{"formula": "wurtzite AlN doped with 33.3% Y on the cation sites", "case": "biaxially strained (+3%) (0001) film, single Al32Y16N48 SQS, coherent polarization reversal through the layered hexagonal phase", "xc": "DFT-PBEsol", "spontaneous polarization P_s (half the switched charge along c) [μC/cm²]": 85.9}
{"formula": "wurtzite ZnO doped with Sc (8.33% of cation sites), charge-compensated by cation vacancies (4.17% of cation sites)", "case": "zero pressure, single Zn42Sc4O48 SQS realization, uniform (no nucleation or domain walls) switching through the layered hexagonal structure", "xc": "DFT-PBEsol", "spontaneous polarization P_s (half the switched charge along c) [μC/cm²]": 77.5}
{"formula": "wurtzite Zn0.67Mg0.33O with Ga on 8.33% of the cation sites and compensating vacancies on 4.17% of the cation sites", "case": "stress-free, one quasi-random Zn26Mg16Ga4O48 cell, uniform polarization reversal through the layered hexagonal structure", "xc": "r2SCAN+rVV10", "spontaneous polarization P_s (half the switched charge along c) [μC/cm²]": 74.4, "average displacement of the anions with respect to the cations [Å]": 1.077, "Z* of an anion averaged over its travel [e]": -2.00}
{"formula": "(B, Gd)-codoped w-AlN with B on 4.17% and Gd on 4.17% of cation sites", "case": "zero pressure, single Al44B2Gd2N48 SQS realization, uniform (no nucleation or domain walls) switching through the layered hexagonal structure", "xc": "DFT (LDA)", "spontaneous polarization P_s (half the switched charge along c) [μC/cm²]": 135.3}